DFT results

* Si(111) with one H bonded to every outermost Si atom, etch step (*Si)SiH3 + H2O(g) → *SiH + SiH3(OH)(g) (H2O breaking the last Si-Si back bond), A = 1.15 nm² per surface cell: r2SCAN+rVV10 Si-O separation at the saddle point (bond formed in the reaction) 1.82 Å, Si-H separation at the saddle point (bond formed in the reaction) 2.14 Å, r(O-H) at the TS, bond broken 1.04 Å, Si···Si separation in the transition state, a bond that is broken 2.94 Å, lower-bound estimate of the imaginary harmonic frequency at the transition state 294 cm^-1